Simulation summary

cubic Mo<sub>6</sub>PbSn (No. 200) by WC (remark: doubtful: it includes the strain energy of another functional's geometry) -> enthalpy of formation 0.20 eV per atom
monoclinic MgO<sub>6</sub>Sn<sub>5</sub> (No. 6) by r2SCAN+D3(BJ) -> enthalpy of formation -1.51 eV per atom